[r²SCAN+rVV10 and r²SCAN] In(TeO₃)F (P2₁/c): electron polaron effective mass = 2.8 m0